Calculated properties

| Crystal | Symmetry | Theory | CIELAB lightness L* | a* coordinate in CIELAB color space | b* coordinate in CIELAB colour space | Colour coordinate C* (CIELAB) |
|---|---|---|---|---|---|---|
| GaIn2Au8 | Immm, #71 | r²SCAN | 86 | 0.00 | 3 | 3 |
| RhMoTiHf | F-43m, #216 | r²SCAN | 79 | 2 | -6 | 6 |
| AlZn2 | I4/mmm, #139 | r²SCAN | 90 | 4 | -6 | 7 |
| RuMoSi | Pnma, #62 | r²SCAN | 82 | 0.00 | 4 | 4 |